DFT results

| formula | symmetry | functional | formation energy [eV atom⁻¹] |
|---|---|---|---|
| TlSn₂Br₅ (thallium tin bromide) | #140 | r²SCAN+rVV10 | -0.88 |
| wurtzite-stannite HgCu₂SiS₄ | - | HSE06+D3 | -0.52 |
| Zn₄KSb₃O₁₂ | #146 | r2SCAN | -1.67 |
| Co₈BO₁₆P₃F₄ | #1 | r²SCAN+U | -2.00 |
| LuAsO₄ | #141 | r2SCAN | -2.58 |
| AlNi₈B₁₅O₃₂ | #1 | r²SCAN+U | -2.27 |
| argyrodite-type TiAg₈S₆ | - | r²SCAN+rVV10 | -0.38 |
| In-Sn-Bi compound InSn₃Bi | #11 | r²SCAN+rVV10 | 0.11 |